DFT results

crystal; symmetry; method; remark; result
tetragonal cadmium diphosphide; I4122; DFT-PBEsol; -; highest zone-centre vibration of the computed cell 445.4 cm⁻¹
monoclinic ordered Sc0.25In0.25Al0.25Ga0.25N; Cm; PET-OMat-S (machine-learned potential); -; highest zone-centre vibration of the computed cell 634.4 cm⁻¹
monoclinic GaAlInBP4; Pm; PET-OMat-S+D3(BJ) (machine-learned potential); -; "highest zone-centre vibration of the computed cell 678.5 cm⁻¹; energy of mixing from GaAl2BP4 and GaIn2BP4 in the Pm structure -8.777 meV/atom"
cubic CsTaF3; Pm-3m; hybrid DFT (HSE06); doubtful: the cells may be in different spin or electronic states, so their differences needn't come from the stated change; highest zone-centre vibration of the computed cell 404.2 cm⁻¹
monoclinic ordered In0.5Ga0.25Al0.25As0.75P0.25; Cm; MACE-MPA-0+D3(BJ) (machine-learned potential); -; "highest zone-centre vibration of the computed cell 345.7 cm⁻¹; energy of mixing from In2GaAlAs4 and In2GaAlP4 in the Cm structure -1.604 meV/atom"
trigonal CaAl2Ge2O8; P-3; DFT (r2SCAN); -; highest zone-centre vibration of the computed cell 1080 cm⁻¹
wurtzite HgSe; P63mc; DFT-PBEsol; -; highest zone-centre vibration of the computed cell 175.4 cm⁻¹
chalcopyrite zinc germanium arsenide; I-42d; PET-OMAD-S (machine-learned potential); -; highest zone-centre vibration of the computed cell 266.1 cm⁻¹